At the DFT (PBEsol) level, RuAl (ruthenium aluminide) (space group Pm-3m) ([111] compression with full transverse and shear relaxation) shows a true compressive stress (at 0.8% compressive strain) of 2.79 GPa, a true compressive stress (at 2% compressive strain) of 7.40 GPa, a true compressive stress (at 4% compressive strain) of 16.4 GPa, a true compressive stress (at 6% compressive strain) of 27.1 GPa, a true compressive stress (at 8% compressive strain) of 39.9 GPa and a true compressive stress (at 10% compressive strain) of 54.8 GPa.

According to RPBE, C (space group Fd-3m) (in compression along [100], other stresses relaxed) has a true compressive stress (at 12% compressive strain) of 125.3 GPa, a true compressive stress (at 14% compressive strain) of 145.5 GPa, a true compressive stress (at 16% compressive strain) of 163.4 GPa, a true compressive stress (at 18% compressive strain) of 177.6 GPa, a true compressive stress (at 20% compressive strain) of 189.1 GPa and a true compressive stress (at 22% compressive strain) of 198.3 GPa.

At the DFT (r2SCAN) level, NiAl (nickel monoaluminide) (space group Pm-3m) ([111] compression with full transverse and shear relaxation) shows a true compressive stress (at 0.8% compressive strain) of 2.65 GPa, a true compressive stress (at 2% compressive strain) of 7.02 GPa, a true compressive stress (at 4% compressive strain) of 15.6 GPa, a true compressive stress (at 6% compressive strain) of 25.8 GPa, a true compressive stress (at 8% compressive strain) of 37.8 GPa and a true compressive stress (at 10% compressive strain) of 51.8 GPa.

According to RPBE, LiNbO3 (lithium niobate) (space group R3c) (structure type LiNbO3, compressive load ∥ [0001], other σij = 0) has a true compressive stress (at 12% compressive strain) of 22.5 GPa, a true compressive stress (at 14% compressive strain) of 26.5 GPa and a true compressive stress (at 16% compressive strain) of 30.7 GPa.

According to DFT (PBEsol), Al (aluminum) (space group Fm-3m) ([110] compression with full transverse and shear relaxation) (remark: past the first instability in r2SCAN) has a true compressive stress (at 25% compressive strain) of 114.1 GPa and a true compressive stress (at 25.5% compressive strain) of 118.5 GPa.

According to DFT (r2SCAN), Mo (molybdenum) (space group Im-3m) ([100] compression with full transverse and shear relaxation) has a true compressive stress (at 0.8% compressive strain) of 3.29 GPa, a true compressive stress (at 2% compressive strain) of 8.59 GPa, a true compressive stress (at 4% compressive strain) of 18.0 GPa, a true compressive stress (at 6% compressive strain) of 27.8 GPa, a true compressive stress (at 8% compressive strain) of 36.7 GPa and a true compressive stress (at 10% compressive strain) of 41.2 GPa.

According to RPBE, CoSi2 (cobalt disilicide) (space group Fm-3m) (fluorite, under uniaxial compressive stress in the [111] direction) has a true compressive stress (at 0.8% compressive strain) of 1.83 GPa, a true compressive stress (at 2% compressive strain) of 4.79 GPa, a true compressive stress (at 4% compressive strain) of 10.1 GPa and a true compressive stress (at 6% compressive strain) of 15.8 GPa.

At the RPBE level, Cu (copper) (space group Fm-3m) ([111] compression with full transverse and shear relaxation) shows a true compressive stress (at 0.8% compressive strain) of 1.46 GPa, a true compressive stress (at 2% compressive strain) of 3.70 GPa, a true compressive stress (at 4% compressive strain) of 7.62 GPa, a true compressive stress (at 6% compressive strain) of 11.4 GPa, a true compressive stress (at 8% compressive strain) of 15.1 GPa and a true compressive stress (at 10% compressive strain) of 18.4 GPa.

At the DFT (r2SCAN) level, SiC (silicon carbide) (space group P63mc) (4H phase, compressed in the [0001] direction, lateral and shear stresses relaxed) shows a true compressive stress (at 0.8% compressive strain) of 4.63 GPa, a true compressive stress (at 2% compressive strain) of 11.8 GPa, a true compressive stress (at 4% compressive strain) of 24.3 GPa, a true compressive stress (at 6% compressive strain) of 37.1 GPa, a true compressive stress (at 8% compressive strain) of 50.2 GPa and a true compressive stress (at 10% compressive strain) of 62.9 GPa.

According to DFT (r2SCAN), LiTaO3 (lithium tantalate) (space group R3c) (structure type LiNbO3, compressive load ∥ [10-10], other σij = 0) (remark: past the first instability in r2SCAN) has a true compressive stress (at 18% compressive strain) of 49.7 GPa, a true compressive stress (at 20% compressive strain) of 55.0 GPa, a true compressive stress (at 21% compressive strain) of 55.3 GPa and a true compressive stress (at 21.5% compressive strain) of 55.0 GPa.

According to RPBE, Ru (ruthenium) (space group P63/mmc) ([0001] compression with full transverse and shear relaxation) has a true compressive stress (at 0.8% compressive strain) of 4.29 GPa, a true compressive stress (at 2% compressive strain) of 11.1 GPa, a true compressive stress (at 4% compressive strain) of 23.3 GPa, a true compressive stress (at 6% compressive strain) of 35.7 GPa, a true compressive stress (at 8% compressive strain) of 47.0 GPa and a true compressive stress (at 10% compressive strain) of 57.0 GPa.

According to DFT (r2SCAN), Si3N4 (silicon nitride) (space group P63/m) (β-Si3N4 structure, uniaxial compression along [2-1-10], all other stress components relaxed) (remark: the structure may change to another form before the highest stress) has a true compressive stress (at 16% compressive strain) of 40.1 GPa, a true compressive stress (at 16.2% compressive strain) of 41.4 GPa, a true compressive stress (at 16.5% compressive strain) of 42.0 GPa, a true compressive stress (at 17% compressive strain) of 42.7 GPa, a true compressive stress (at 17.5% compressive strain) of 43.7 GPa and a true compressive stress (at 18% compressive strain) of 43.9 GPa.

At the DFT (PBEsol) level, AlN (space group P63mc) (wurtzite structure, in compression along [0001], other stresses relaxed) shows a true compressive stress (at 10% compressive strain) of 14.1 GPa.

At the RPBE level, Ge (germanium) (space group Fd-3m) ([110] compression with full transverse and shear relaxation) shows a true compressive stress (at 0.8% compressive strain) of 0.85 GPa, a true compressive stress (at 2% compressive strain) of 2.20 GPa, a true compressive stress (at 4% compressive strain) of 4.70 GPa, a true compressive stress (at 6% compressive strain) of 7.46 GPa, a true compressive stress (at 8% compressive strain) of 10.3 GPa and a true compressive stress (at 10% compressive strain) of 12.9 GPa.

According to DFT (PBEsol), Si (silicon) (space group Fd-3m) ([110] compression with full transverse and shear relaxation) has a true compressive stress (at 12% compressive strain) of 18.3 GPa, a true compressive stress (at 13% compressive strain) of 18.6 GPa, a true compressive stress (at 14% compressive strain) of 18.3 GPa, a true compressive stress (at 14.5% compressive strain) of 17.9 GPa, a true compressive stress (at 15% compressive strain) of 17.4 GPa and a true compressive stress (at 16% compressive strain) of 15.9 GPa.

At the DFT (r2SCAN) level, SiO2 (space group P3121) (α-quartz structure, in compression along [10-10], other stresses relaxed) shows a true compressive stress (at 23% compressive strain) of 26.4 GPa and a true compressive stress (at 24% compressive strain) of 25.0 GPa.